* Ge3Sb2Se3Te3 (space group C2/m): LDA N(E) within ~0.4 eV of E_F 0.290 states/eV per atom